When neutral V(Sn) in cadmium tin diarsenide (P-4m2) (relative to the pure elements, supercell of 32 atoms) is calculated with r2SCAN meta-GGA (remark: doubtful), the formation energy is 3.27 eV.